First-principles data

a NbW$_{3}$Mo$_{2}$(110) slab (Imma, No. 74) (t$_{film}$ = 8.1 Å) was studied in r²SCAN, where its surface energy equals 3.61 J/m2.
Within PBEsol, a Co$_{2}$BiO$_{6}$(11$\bar{2}$0) slab (P$\bar{3}$1m, No. 162) (t$_{film}$ = 4.9 Å) is found to have a surface energy of 1.16 J/m2.
Within PBEsol, the (110) surface of RbLiO (Pnma) (9.2 Å film) is found to have a surface energy of 0.59 J/m2.
a LaPtSbO$_{6}$(11$\bar{2}$0) slab (P312, No. 149) (t$_{film}$ = 5.3 Å) was studied in HSE06, where its surface energy equals 1.41 J/m2.
a Hf$_{2}$Ni$_{3}$Cu$_{4}$(001) slab (C2/m, No. 12) (t$_{film}$ = 6.0 Å) was studied in PBEsol, where its surface energy equals 1.92 J/m2.
Within HSE06, a (100)-oriented surface of cesium strontium chloride (CsSrCl$_{3}$) (P4/mbm, No. 127) (t$_{film}$ = 11.6 Å) is found to have a surface energy of 0.23 J/m2.
Within PBEsol, a Sn$_{5}$Se$_{5}$S(100) slab (C2/m, No. 12) (t$_{film}$ = 18.3 Å) is found to have a surface energy of 0.56 J/m2.
Within PBEsol, a (100)-oriented surface of hafnium oxide (HfO$_{2}$) (Pbcn, No. 60) (t$_{film}$ = 9.8 Å) is found to have a surface energy of 1.90 J/m2.